Calculated properties

Formula & System & Theory & Remark & Result \\
\hline
α-cristobalite SiO$_{2}$(101) surface with 4.9 single silanol groups per nm² & band of the O-H stretch of OH bonded to Hf and Si (one mode per cell) at the reacting site after the step O-HfCl3* + MeNH2 → O-HfCl2(NHMe)* + HCl (earlier: HfCl4 binds at O-H and loses Cl as HCl), 1.6 nm² cell & PBEsol & not checked against measurements; another conformer than in r2SCAN+rVV10; the product may have lower forms & infrared intensity (per cell, field normal to the surface) 22 km/mol \\
clean m-ZrO$_{2}$($\bar{1}$11) & C atom (in C2H6N; bonded to 3 H and N; C-N 1.44 Å) of reacted Zr(NMe2)4 (split into C6H18N3Zr (on O and Zr) and C2H6N (on Zr)), coverage 0.75 per nm² & r²SCAN ΔSCF on r²SCAN+rVV10 geometries & not checked against measurements; other products may be lower & core-level C 1s binding-energy shift (relative to C bonded to 3 H and N in gaseous Zr(NMe2)4, a mean over 8 such atoms) -0.82 eV; initial-state part of the C 1s shift (relative to C bonded to 3 H and N in gaseous Zr(NMe2)4, a mean over 8 such atoms) 0.44 eV; final-state (screening) part of the C 1s shift (relative to C bonded to 3 H and N in gaseous Zr(NMe2)4, a mean over 8 such atoms) -1.26 eV \\